Simulation summary

Zn4Si3GeN8 (space group P1), at 1.5 GPa | hybrid DFT (HSE06) | theoretical band gap: 4.62 eV
La2Pd3Ge (space group R-3m) | DFT (r2SCAN) | theoretical band gap: 0.00 eV